Calculated properties

crystal; functional; remark; ΔH‡(298 K) relative to separated reactants on the singlet surface [kJ mol⁻¹]
formation of MoO₂(SiClF₂)Cl from MoO₂Cl₂ and SiF₂ via gas-phase insertion; PBE0-D3(BJ)//ωB97X-D3(BJ); "the same calculation in ωB97M-V missed its lab check on activation energies; a lower saddle may exist"; -6.2